Calculated properties

At the r2SCAN+rVV10 level, La4SbSe2S in #74 shows a CIELAB lightness L* of 53, an a* (CIELAB colour) of -7, a CIELAB b* of -8 and a CIELAB chroma of 11. According to r2SCAN+rVV10, BiHfTe in R-3m has a CIELAB lightness L* of 76, an a* (CIELAB colour) of 2, a CIELAB b* of 4 and a CIELAB chroma of 5. According to DFT-r2SCAN, Ga2Al in #12 has a CIELAB lightness L* of 94, an a* (CIELAB colour) of 0.00, a CIELAB b* of -3 and a CIELAB chroma of 3. According to DFT-r2SCAN, Ca3In in #194 has a CIELAB lightness L* of 80, an a* (CIELAB colour) of -3, a CIELAB b* of 8 and a CIELAB chroma of 9.